DFT results

| compound | symmetry | system | method | remark | result | measured |
|---|---|---|---|---|---|---|
| scandium tantalum niobium oxide (Sc$_{2}$TaNbO$_{8}$) | #3 | -0.75% uniaxial strain parallel to [001] | r2SCAN meta-GGA | - | mean atomic volume 11.7 A^3/atom | - |
| high quartz (SiO$_{2}$) | - | +1.5% uniaxial strain parallel to [1-100] | DFT-LDA | - | theoretical electronic band gap 6.95 eV | unstrained SiO2 (phase not stated): band gap 9.0 eV (indirect) |
| lead strontium titanium oxide (PbSrTi$_{2}$O$_{6}$) | #225 | - | SevenNet-0 (machine-learned potential) | - | mean atomic volume 12.4 A^3/atom | - |
| ordered Sn$_{0.5}$Ge$_{0.5}$C$_{7}$ | #115 | - | DFT (PBE) | - | ε(0) 7.9 | - |
| MgCdCu$_{4}$Si$_{2}$Se$_{8}$ | #6 | under biaxial strain of -2% in the (001) plane | DFT (PBE) | - | effective mass of electrons 0.12 m_e | - |
| gallium cobalt oxide (GaCoO$_{3}$) | #221 | - | revPBE | doubtful | largest local magnetic moment (spin contribution) 1.088 μ_B | - |
| Ge$_{3}$SSe$_{2}$ | #139 | - | optB88-vdW | - | theoretical direct band gap 0.216 eV | - |
| Fe-Cu-Sn compound Fe$_{6}$CuSn$_{4}$ | #166 | - | RPBE | - | density of states N(E) averaged over approximately E$_{F}$ ± 0.4 eV 0.580 states/eV per atom; spin polarization ratio near the Fermi energy -22.64 %; largest local magnetic moment (spin contribution) 2.174 μ_B | - |